Calculated properties

Sr3In2Sn3 (space group Cmcm, No. 63) by HSE → computed bandgap energy 0.0 eV
Mn3P2 (space group Pnma) by HSE → computed bandgap energy 0.0 eV